Computed values

dissociation of adsorbed CHC(CF2)O into adsorbed CHC(CF)O and F on Cu(111)
functional: rev-vdW-DF2
remark: this method missed its lab check
intrinsic activation energy of the surface step, from the adsorbed reactant: 0.57 eV